DFT results

Crystal	Space group	Case	Theory	Remark	Result
In2CF2	P-3m1	-	r2SCAN	-	density ρ 7.087 g cm⁻³; mean distance to the closest neighbouring atom 2.356 Å; a-axis lattice constant 3.582 Å; lattice constant c 5.898 Å; mean In-site bond distance (CN = 7) 2.373 Å
Sn₅Ge₂Pb₃	#44	-	MACE-MPA-0 (machine-learned potential)	without LO-TO splitting	highest Γ-point phonon frequency 193 cm⁻¹
Cd₂Zn₂STe₃	#6	-	Stillinger-Weber (force field)	-	lowest ω_opt(Γ) (< 0 if imaginary) 52.26 cm⁻¹
Hf₄RhZn	#123	-	r2SCAN	-	a-axis lattice constant 3.251 Å; lattice constant c 10.82 Å; density ρ 12.81 g cm⁻³; mean distance to the closest neighbouring atom 2.857 Å; avg. distance from Rh to its 8 NNs 2.823 Å
Ba₂NbSnO₆	#123	-	PBEsol	-	heat of formation -2.61 eV per atom
Ta₂Al₃Pb	#69	-	r2SCAN	-	density ρ 8.109 g cm⁻³; mean distance to the closest neighbouring atom 2.790 Å; a-axis lattice constant 5.661 Å; lattice parameter b 9.524 Å; lattice constant c 9.876 Å; mean Pb-site bond distance (CN = 6) 2.841 Å
LuInSi₂O₇	#5	-	LDA	-	longitudinal wave velocity of the polycrystalline aggregate 6.562 km/s; polycrystalline transverse sound velocity 3.332 km/s; θD from the mean sound velocity 485.7 K
Mg₂Zn₂SSe₃	#156	[11-20] axis strained uniaxially by +2%	r2SCAN	-	mean atomic volume 23.8 Å³/atom